Formula	Symmetry	Functional	Elastic shear modulus [GPa]	Modulus of elasticity [GPa]
ruthenium diantimonide (RuSb$_{2}$)	Pa$\bar{3}$, no. 205	r²SCAN	14.4	41.5
Ba5Bi2O2	P4/mmm	r2SCAN+rVV10	17	46
MgTiVO4	P4122	r2SCAN+U	63	167
PbFCl-type zirconium oxysulfide	-	r2SCAN+rVV10	96	246
Ca$_{16}$Hf$_{15}$O$_{48}$Te	P1, no. 1	r²SCAN	94	238
La$_{3}$O$_{12}$ThTi$_{2}$V$_{2}$	P1, no. 1	r²SCAN	73	192
Te$_{4}$W$_{3}$	R$\bar{3}$, no. 148	r2SCAN+rVV10	18	48
AgAl$_{2}$N$_{4}$Pb$_{4}$Zr$_{8}$	Pm, no. 6	r²SCAN	38	102
BiMnS$_{3}$SbSe	Cmc2$_{1}$, no. 36	r2SCAN+rVV10	15	40
CaGeTeTh	P4/mmm, no. 123	r2SCAN+rVV10	39	97
O$_{4}$ScSrY	Pnma, no. 62	r²SCAN	76	192
Mg18GeSe6S13	R3	r2SCAN+rVV10	53	130
Ni3Mn3V4O16	C2	r2SCAN+U	61	158
B$_{4}$Fe$_{4}$GeO$_{20}$S$_{2}$	P$\bar{3}$, no. 147	r2SCAN+U+rVV10	60	145
FePtGa2	P21	r²SCAN	46	124
B$_{2}$C$_{4}$Ta$_{5}$	P6$_{3}$/mmc, no. 194	r²SCAN	215	532
BeCo$_{2}$Mo$_{2}$Si	Cmcm, no. 63	r²SCAN	152	378
CrO$_{5}$P	P4/n, no. 85	r²SCAN	35	80
Li$_{17}$N$_{18}$Zr$_{9}$	P3m1, no. 156	r²SCAN	109	261
Lu16O23	P1	r²SCAN	72	186
Cs2Nb3F9	C2/m	r2SCAN+rVV10	5	14
Sc11Te16	C2/m	r2SCAN+rVV10	26	63
AlIr$_{2}$O$_{6}$	P4$_{2}$/mnm, no. 136	r²SCAN	125	325
ordered MgTe$_{0.2}$Se$_{0.8}$	I4/m, no. 87	r2SCAN+rVV10	44	108